Simulation summary

We ran ωB97X-D3(BJ) on gaseous LaH(tBu)2⁻ (doublet, rearranged, anion of: bis(tert-butyl)hydridolanthanum) and found that its charge on the La atom from Hirshfeld population analysis (HPA) is 0.08 e and its spin population (Hirshfeld) of the lanthanum atom is 0.85.